{"formula": "ordered Rb0.5K0.5Cl", "sg": "P4/mmm", "xc": "PBE0", "theoretical band-gap energy [eV]": 6.85}
{"formula": "Ba2AgO6I", "sg": "Fm-3m", "case": "12 GPa", "xc": "HSE06", "theoretical band-gap energy [eV]": 0.86}
{"formula": "ZnBi2PbO6", "sg": "R3", "xc": "r2SCAN", "theoretical band-gap energy [eV]": 2.02}
{"formula": "InAlO3", "sg": "R32", "xc": "r2SCAN", "theoretical band-gap energy [eV]": 3.21}
{"formula": "GeSiN2O", "sg": "P21", "case": "+0.75% biaxial strain in the (010) plane", "xc": "HSE06@PBE", "theoretical band-gap energy [eV]": 5.29}
{"formula": "HfTiC2", "sg": "Pmmn", "xc": "PBE+SOC", "theoretical band-gap energy [eV]": 0.00}
{"formula": "Ge8S3Se4Te", "sg": "Pm", "xc": "GLLB-SC", "theoretical band-gap energy [eV]": 1.27}
{"formula": "YSc2N3", "sg": "I4/mmm", "case": "under biaxial strain of +2.4% in the (001) plane, other dimensions fixed", "xc": "PBEsol", "theoretical band-gap energy [eV]": 0.00}